At the RPBE ΔSCF on r²SCAN+rVV10 geometries level, a P atom (bonded to 3 O and C) of intact adsorbed BuPO3H2 on bare Ru(0001) surface (adsorbed at an areal density of 0.63/nm²) (remark: its lab check passed, but had no case like this) shows a P 2p3/2 core-level binding energy relative to E<sub>F</sub> (calibrated against one experimental peak) of 133.69 eV.

At the HSE level, interstitial oxygen near the SiO<sub>2</sub>-on-Si<sub>0.5</sub>Ge<sub>0.5</sub>(001) interface, Si<sub>0.5</sub>Ge<sub>0.5</sub> strained to Si (on the a-SiO<sub>2</sub> side, 2.4 Å from interface 1, bonds to Si: 2 at charge 0, 2 at charge -2) (remark: one site in one model; the defect moves or rebonds away from this site; its depth differs with its charge) shows a net spin magnetic moment in charge state -1 of 1 μ_B, a shortest interatomic distance from the O atom to a bonded neighbour, Si, charge state -1 of 1.579 angstrom, an intrinsic atomic orbital charge, O atom, q = -1 of -0.90 e and a highest Hirshfeld atomic spin density, on O, q = -1 of 0.81 μ_B.

At the HSE level, P42/nmc tetragonal Hf<sub>0.25</sub>Zr<sub>0.75</sub>O<sub>2</sub>, Ga on 12.5% of cation sites, compensating O vacancies on 3.12% of O sites (cell and ions relaxed to zero stress, single Zr<sub>21</sub>Hf<sub>7</sub>Ga<sub>4</sub>O<sub>62</sub> SQS cell) (remark: not checked against measurements; the tetragonal cell is distorted, and is tetragonal only on average) shows a calculated band gap (counting any defect levels) of 5.44 eV.

According to r²SCAN, interstitial F at the RuAl(110)/Ti(0001) coincidence interface (most favorable interstitial site, one solute per 1.26 nm² of interface, 10:18 coincidence of surface cells, twist angle 5.3°, in-plane strains of -2.2% and -4.2% in Ti) (remark: not checked against measurements; an idealized interface, with no sites tried inside the Ti; a lower, rearranged form isn't counted; it has slipped into the other material's first layer) has a ΔE for moving the solute from an interstitial site in bulk RuAl to the segregation site (negative = downhill) of -4.07 eV.

According to r²SCAN on HSE06 geometries, the scandium–titanium complex (Sc<sub>Hf</sub>–Ti<sub>Hf</sub>) in ordered Hf<sub>0.5</sub>Zr<sub>0.5</sub>O<sub>2</sub> (Pc) (polar orthorhombic phase, Hf and Zr in alternate (001) planes, charge 0, spin 1/2, about C1 symmetry, nucleus: Zr with 7 O at 2.02 to 2.29 Å, 2.28 Å from the atom with the most spin) (remark: not checked against measurements; a lower, rearranged state exists) has a C<sub>Q</sub>(⁹¹Zr) of -34.4 MHz.

According to rev-vdW-DF2 with HSE06 band edges, substitutional bromine on the oxygen site in hafnon (hafnium orthosilicate) (each chemical potential set to the energy per atom of the pure element) (remark: not converged with the cell's size; not checked against measurements) has a defect formation energy at mid-gap of 7.16 eV and a q minimizing the formation energy E<sub>f</sub>(q) at E<sub>F</sub> = E<sub>g</sub>/2 above the VBM of 1 e.

At the GGA-PBEsol level, the band of the antisymmetric Si-H stretch of SiH3 bonded to Si (2 modes per cell) at the reacting site after the step SiH4(g) → SiH3* + H* (at an adatom and the nearest rest atom (bare Si and bare Si)) on clean Si(111)-2×2 with adatoms (1.5 nm² cell) (remark: not checked against measurements; the product may have lower forms) shows an infrared intensity per cell for polarization perpendicular to the surface of 0.1 km/mol.

According to r²SCAN+rVV10, substitutional manganese on the germanium site in cristobalite-like germanium(IV) selenide (I-42d) has a distance between Mn and its nearest neighbor Se in the +1 charge state of 2.30 angstrom, a displacement of Mn from the lattice site in charge state +1 of 0.02 angstrom, a distance between Mn and its nearest neighbor Se in the 0 charge state of 2.35 angstrom, a displacement of Mn from the lattice site in charge state 0 of 0.18 angstrom, a distance between Mn and its nearest neighbor Se in the -1 charge state of 2.40 angstrom and a displacement of Mn from the lattice site in charge state -1 of 0.03 angstrom.

According to HSE, an O vacancy defect near the Si(001)–nitrided SiO<sub>2</sub> interface (d = 1.1 Å from interface 1 into a-SiO<sub>2</sub>, local coordination 2 × Si) (remark: one site in one model; one charge is only metastable; this method missed its lab check) has a thermodynamic charge-state transition energy (+2/+1) from the top of the silicon valence band of -0.25 eV, a CTL (+2/+1) depth below the Si CBM of 1.38 eV, an ε(+2/+1) − E<sub>VBM</sub>, a-SiO<sub>2</sub> of 3.56 eV, a trap level (+2/+1) below E<sub>C</sub> of a-SiO<sub>2</sub> of 3.91 eV, a thermodynamic charge-state transition energy (+2/0) from the top of the silicon valence band of -1.31 eV and a CTL (+2/0) depth below the Si CBM of 2.44 eV.

At the PBEsol on HSE06 geometries level, the hafnium–magnesium complex (Hf<sub>Si</sub>–Mg<sub>Si</sub>) in α-quartz silicon dioxide (charge -1, spin 1/2, about C1 symmetry, nucleus: Si with 4 O at 1.58 to 1.62 Å, 4.99 Å from the atom with the most spin) (remark: HSE06, which gave the structure, may spread the hole too far; the isotropic part lacks core polarization) shows an A<sub>iso</sub>(²⁹Si) of -0.61 MHz and a silicon-29 dipolar hyperfine coupling constant (A∥ − A<sub>iso</sub>)/2 of -0.26 MHz.

According to r²SCAN, the recoil ejection of O from the surface of clean β-Ga<sub>2</sub>O<sub>3</sub> (010) surface after reconstruction (O atom 1.53 Å below the topmost atom, with 3 O-Ga bonds to the surface, recoil along the outward surface normal, 1.37 nm² cell, 0 K) (remark: not checked against measurements) has a ΔE for removal of neutral O to infinity (all atoms frozen) of 7.13 eV.

According to r²SCAN, O diffusion along the coincidence interface of Ru(0001) with β-Si3N4(0001) (domain-matched at 25:3 surface unit cells, 30° twist, Si<sub>3</sub>N<sub>4</sub> carrying strains of 2.6% and 2.6%) (remark: this method missed its lab check; an idealized interface) has a segregation energy from the energetically most favorable site in bulk ruthenium (negative if exothermic) of -3.45 eV.

At the r²SCAN level, an O atom (bonded to 3 In; 3.08 Å from the defect) at interstitial H (charge -1; as H on metal; nearest metals In at 1.8 Å, In at 2.0 Å, Ga at 2.9 Å, In at 3.1 Å and In at 3.3 Å) in amorphous indium gallium oxide with an atomic In:Ga ratio of 3:1 (remark: such values missed their lab check; a learned potential made the glass; usually not the lowest form at this charge) shows an oxygen-17 quadrupolar coupling C_Q of 5.23 MHz and an EFG tensor asymmetry of 0.30.

According to HSE06 on r²SCAN geometries, a recoiling Ga atom in GaP (F-43m) (bonded to 4 P, 144-atom cell at 0 K, kicked along [0.34 0.92 -1], 49° from pointing at a bonded neighbour, on a line that passes 1.0 Å from the Ga atom 3.7 Å ahead, one trajectory after a recoil of 11.9 eV) (remark: not checked against measurements) has a trajectory's peak potential energy above that of the defect-free crystal of 9.60 eV.

At the rev-vdW-DF2 level, CO(ads) on Ti<sub>5</sub>Si<sub>3</sub>(0001), mixed Si–Ti termination (surface cell area 1.44 nm²) (remark: not checked against measurements; the program warned about an electronic state) shows an average adsorption energy per adsorbate at a coverage of 0.7 nm⁻² (negative if bound) of -2.62 eV.

According to PBE0-D3(BJ)/SMD//B3LYP-D4, the Ge-O bond-breaking step in wet etching of GeO<sub>2</sub> (modeled by the Ge(OH)<sub>3</sub>-OGe(OH)<sub>3</sub> cluster) by liquid water (extra explicit H2O: 2, medium: pure water, mechanism: associative) (remark: this method missed its lab check) has a G<sub>rel</sub> of the reactant complex (RC) at 25 °C, with the infinitely separated reactants set to zero of 0.6 kJ mol⁻¹, a Gibbs free energy change at 25 °C from the separated reactants to transition state 1 (Ge-O bond-forming step) of 32.2 kJ mol⁻¹, a Gibbs free energy of the first intermediate (adduct) relative to the separated reactants at 25 °C of 25.1 kJ mol⁻¹, a ΔG(IM2) relative to isolated reactants (adduct, T = 25 °C) of 54.5 kJ mol⁻¹ and a relative free energy of the product complex (PC) at 25 °C, with the sum of the isolated reactants set to zero of 3.6 kJ mol⁻¹.